First-principles data

Ga2O3 in the amorphous state, undefected host, quenched structure no. 5; r2SCAN ΔSCF (remark: such values missed their lab check; a learned potential made the glass); change in mean [BE(O 1s) − BE(Ga 2p)] vs. crystalline β-Ga2O3: -0.06 eV